{"formula": "Pt2GeSi", "sg": "Pmma", "xc": "LAK", "N(E) within ~0.2 eV of E_F [states/eV per atom]": 0.161}
{"formula": "AgNi", "sg": "P4/mmm", "case": "+2.4% [001] uniaxial strain, lateral dimensions fixed", "xc": "GGA-PBEsol", "N(E) within ~0.2 eV of E_F [states/eV per atom]": 1.473, "mean Fermi speed [10⁵ m/s]": 2.521, "spin polarisation near the Fermi level [%]": -57.95, "maximum local spin moment [μB]": 0.303, "strain energy [meV atom⁻¹]": 4.261, "uniaxial stress σ (positive in tension) [GPa]": 4.228}
{"formula": "In4ISe2S", "sg": "Cm", "case": "at 4 GPa", "xc": "SCAN", "N(E) within ~0.2 eV of E_F [states/eV per atom]": 0.372}
{"formula": "Ti2NbVSi4", "sg": "Pmmm", "case": "+3% biaxial strain in the (001) plane, other dimensions held", "xc": "r²SCAN", "N(E) within ~0.2 eV of E_F [states/eV per atom]": 0.561}
{"formula": "TiPdSi2", "sg": "Pmc21", "case": "-3.6% uniaxial strain along [001], other dimensions held", "xc": "GGA-PBEsol", "N(E) within ~0.2 eV of E_F [states/eV per atom]": 0.399, "strain energy [meV atom⁻¹]": 11.11, "uniaxial stress σ (positive in tension) [GPa]": -7.064}
{"formula": "CdSiCSe", "sg": "P3m1", "case": "on the lattice of CdSiCS", "xc": "GGA-PBEsol", "N(E) within ~0.2 eV of E_F [states/eV per atom]": 0.330, "mean Fermi speed [10⁵ m/s]": 3.688}
{"formula": "Co3Ag", "sg": "P-6m2", "case": "on the lattice of Co3Pd", "xc": "DFT-LDA", "N(E) within ~0.2 eV of E_F [states/eV per atom]": 0.911, "mean Fermi speed [10⁵ m/s]": 2.978, "spin polarisation near the Fermi level [%]": -55.29, "maximum local spin moment [μB]": 1.503}
{"formula": "Na2Mg2CTe", "sg": "Pmm2", "xc": "GGA-PBEsol", "remark": "doubtful", "N(E) within ~0.2 eV of E_F [states/eV per atom]": 0.052}
{"formula": "TiNbC2", "sg": "P4/mmm", "xc": "r²SCAN", "N(E) within ~0.2 eV of E_F [states/eV per atom]": 0.310, "mean Fermi speed [10⁵ m/s]": 6.662, "Hill shear modulus [GPa]": 216.1, "Young's modulus (Voigt–Reuss–Hill average) [GPa]": 519.4, "elastic modulus C11 [GPa]": 570.5, "elastic modulus C12 [GPa]": 174.6}
{"formula": "Ni2Pt2GeSi3", "sg": "Pm", "case": "uniaxial [010] strain of +1.6%", "xc": "GGA-PBE", "remark": "doubtful: the k-mesh, or the interpolation on it, may be too coarse", "N(E) within ~0.2 eV of E_F [states/eV per atom]": 0.297}
{"formula": "stannite Cu2MnSnSe4", "xc": "GGA-PBEsol", "N(E) within ~0.2 eV of E_F [states/eV per atom]": 0.212, "spin polarisation near the Fermi level [%]": 9.76, "maximum local spin moment [μB]": 3.910}
{"formula": "TaNbC2", "sg": "P-6m2", "xc": "DFT-LDA", "N(E) within ~0.2 eV of E_F [states/eV per atom]": 0.454, "mean Fermi speed [10⁵ m/s]": 5.882}
{"formula": "TaMoSe3Te", "case": "2D sheet, under an in-plane biaxial strain of +2%", "xc": "r²SCAN", "N(E) within ~0.2 eV of E_F [states/eV per atom]": 0.444, "strain energy [meV atom⁻¹]": 10.29, "average in-plane stress (tensile positive) [N/m]": 2.372}
{"formula": "InTe2", "sg": "P-3m1", "xc": "GGA-PBE", "N(E) within ~0.2 eV of E_F [states/eV per atom]": 0.579}
{"formula": "B2 PdMn", "sg": "Pm-3m", "xc": "r²SCAN", "remark": "not the ground state", "N(E) within ~0.2 eV of E_F [states/eV per atom]": 0.508, "spin polarisation near the Fermi level [%]": -46.10, "maximum local spin moment [μB]": 4.142, "experiment": "PdMn (CuAuI type, P4/mmm): ordered moment = 4.4 μB (for Mn, 298 K, neutron diffraction)"}
{"formula": "TaS2", "case": "2D sheet", "xc": "PW91", "N(E) within ~0.2 eV of E_F [states/eV per atom]": 0.531}